Computed values

compound, space group, case, theory, result
CsScO2, I-42d, temperature: 300, "self-consistent phonons (a learned potential corrected by PBEsol, on DFT's structure as the potential relaxed it when warm)", "lowest static frequency in the superlattice at 300 K by SCPH in a potential corrected to PBEsol -21 cm⁻¹; static frequency of the softest mode that doubles the cell at 300 K by SCPH in a potential corrected to PBEsol -21 cm⁻¹; static frequency of the lowest optical mode at Γ at 300 K by SCPH in a potential corrected to PBEsol 51 cm⁻¹; static frequency of the lowest optical mode at Γ, if it's polar, at 300 K by SCPH in a potential corrected to PBEsol 51 cm⁻¹; anharmonicity σ at 300 K by SCPH as relaxed by a learned potential corrected to PBEsol 0.25; volume at 300 K by SCPH in a potential corrected to PBEsol 20.48 Å³ per atom"
KF3, Pnnm, temperature: 300, "self-consistent phonons (a learned potential corrected by PBEsol, on DFT's structure as the potential relaxed it when warm)", "lowest static frequency in the superlattice at 300 K by SCPH in a potential corrected to PBEsol 20 cm⁻¹; static frequency of the softest mode that doubles the cell at 300 K by SCPH in a potential corrected to PBEsol 23 cm⁻¹; static frequency of the lowest optical mode at Γ at 300 K by SCPH in a potential corrected to PBEsol 50 cm⁻¹; static frequency of the lowest optical mode at Γ, if it's polar, at 300 K by SCPH in a potential corrected to PBEsol 50 cm⁻¹; anharmonicity σ at 300 K by SCPH as relaxed by a learned potential corrected to PBEsol 0.48; vibrational free energy at 300 K by SCPH in a potential corrected to PBEsol -21.4 meV per atom"